Calculated properties

Within transition-state theory on r²SCAN+rVV10 (no better than guessing on published processes), the initial uptake of MoO2Cl2 with no inhibitor on clean (111) surface of platinum in comparison with amorphous HfO2 bearing 6.7 OH per square nanometer (precursor pressure at the surface 10 Pa) (remark: this method missed its lab check on sticking probabilities; first steps on ideal surfaces, not a film's selectivity; one patch of a glass that a learned potential made; the limits are for a further step that takes 1 s or no time; this approach missed its lab check on selectivity; uptake on Pt(111) is rough) is found to have a lower limit of log10 of the uptake-rate ratio Pt(111)/HfO2 at 400 °C of -3.6, a lower limit of log10 of the uptake-rate ratio Pt(111)/HfO2 at 550 °C of -6.0, a maximum log10 ratio of uptake rates, Pt(111) over HfO2, at 400 °C (upper bound) of 0.0 and a maximum log10 ratio of uptake rates, Pt(111) over HfO2, at 550 °C (upper bound) of 0.0.